Computed values

Formula; Space group; Case; Functional; Remark; Result; measured
TiW₃S₇Te; P3m1; -; SOGGA; -; calculated bandgap 0.00 eV; -
lithium gallium sulfide LiGaS₂; I4̄2d; -; vdW-DF3-opt2; -; E_form -1.14 eV atom⁻¹; -
intermetallic Co₂NiSn; P4/mmm; -; DFT-PBEsol; -; "mass density 9.879 g/cm3; average nearest-neighbor distance ⟨d_NN⟩ 2.590 Å; unit cell dimension a 3.662 Å; length of lattice vector c 3.701 Å; mean bond length between the Co site and its 12 nearest neighbours 2.599 Å"; -
intermetallic TiFe₂In; P4/mmm; -; r²SCAN+SOC; doubtful; "mean density of states in a window of roughly ±0.2 eV centred on E_F 0.765 states/eV per atom; max. atomic spin moment m_s 2.140 Bohr magnetons; maximum absolute site-resolved orbital moment m_orb 0.082 Bohr magnetons"; -
CoCuBi; F-43m; -; DFT-r2SCAN; -; atomic volume 19.8 Å³/atom; -
La2O3; Pnma; +1% biaxial strain in the (100) plane; DFT-r2SCAN; -; "unit cell dimension a 6.244 Å; b 3.632 Å; length of lattice vector c 14.09 Å; mass density 6.776 g/cm3; average nearest-neighbor distance ⟨d_NN⟩ 2.410 Å; shortest O–X distance (X in the first shell) 2.362 Å"; unstrained La2O3 (hexagonal, P-3m1): density = 6.51 g/cm³ (X-ray)
NaScRuH6; F-43m; -; DFT-PBEsol; -; electron effective mass 0.75 m₀; -
potassium lithium hafnium selenide K₂Li₂HfSe₄; C2/m; -; MGGAC; doubtful; electron effective mass 0.55 m₀; -
hexagonal delafossite CuYO₂; -; +2.4% (101̄0) biaxial strain, out-of-plane dimension fixed; LAK; -; electron effective mass 0.74 m₀; -
Al₈Ga₄AuPtLa₂; I4/mmm; -; DFT-r2SCAN; -; "mean density of states in a window of roughly ±0.4 eV centred on E_F 0.216 states/eV per atom; polycrystalline shear modulus in the Voigt-Reuss-Hill approximation 60.65 GPa; VRH Young's modulus 150.4 GPa; C11 156.9 GPa; C13 65.26 GPa; C33 161.3 GPa"; -
rubidium calcium magnesium antimonide Rb₂CaMgSb₂; Ima2; -; DFT-PBEsol; -; electron effective mass 0.18 m₀; -
sodium iron aluminum hydride NaFeAlH₆; P312; ε_biax = +1.5% in the (0001) plane; B3LYP; -; calculated lowest direct band-gap energy E_dir 3.450 eV; -
intermetallic Pd₂AuBi₄; R3̄m; -; mBEEF; -; mean density of states in a window of roughly ±0.2 eV centred on E_F 0.376 states/eV per atom; -
CeBiTe; P4/nmm; -; PET-OMat-S (machine-learned potential); without LO-TO splitting; maximum zone-center phonon frequency (no LO-TO splitting) 118 cm^-1; -
RuGaF6; R-3; -; DFT-r2SCAN; -; atomic volume 11.9 Å³/atom; -
Cu2In3Sb2; C2/m; -; DFT-PBEsol; -; atomic volume 21.5 Å³/atom; -